First-principles data

Task: estimate the r2SCAN-L result for B-site Sn in Be₂H₄BNO₃F₂ [R3, rhombohedral] (1 in every 4 substituted) (remark: doubtful: it includes the strain energy of another functional's geometry).
Answer: ΔE_sub 4.97 eV